Computed values

When AcTh2GeN5 (No. 140) is calculated with r2SCAN meta-GGA, the E_above_hull is 0.0 meV/atom, the crystal binding energy relative to isolated atoms is 6.24 eV atom⁻¹, the D_calc is 10.18 g/cc and the formation energy with SOC is -1.437 eV atom⁻¹.
In experiments on Sb2S3 (Pnma), the band gap is 1.62 eV. We ran GW (G₀W₀@r2SCAN) on diantimony trisulfide (No. 11) and found that its calculated VBM–CBM gap is 1.45 eV.